First-principles data

Cr1 Hf2 In1 in P4/mmm, no. 123, +1.6% uniaxial strain along [100] by r²SCAN → theoretical electronic band gap 0.00 eV
NiSnF6 in R-3, -1% uniaxial strain along [0001] by HSE → theoretical electronic band gap 5.37 eV
NbZr3Ti2N6 in P-3m1 by r²SCAN → theoretical electronic band gap 0.00 eV
Ba1 La2 O4 in Fd-3m, no. 227 by r2SCAN+D4 → theoretical electronic band gap 3.95 eV
As4 Cd2 Ge1 Si1 in I-4, no. 82, at 3 GPa by HISS → theoretical electronic band gap 1.70 eV
ordered Ta0.5Nb0.5Ni in P4/mmm, no. 123 by TPSS → theoretical electronic band gap 0.00 eV
Mo1 Ta2 V2 W1 in P4mm, no. 99, on the lattice of Ta2V2WCr by HISS → theoretical electronic band gap 0.00 eV
As1 Ce1 O1 Ru1 in P4/nmm, no. 129 by PBEsol+U+SOC → theoretical electronic band gap 0.00 eV